[vdW-DF3-opt1] orthorhombic Ba2Ga3Si (space group Fmmm), In-for-Si substitution, sublattice concentration 1/4 (remark: doubtful: it includes the strain energy of another functional's geometry): ΔE_sub = 0.35 eV
[r²SCAN] BaMgS2O8 (space group R-3), Te substituting for S, 1 in 8: ΔE_sub = 4.01 eV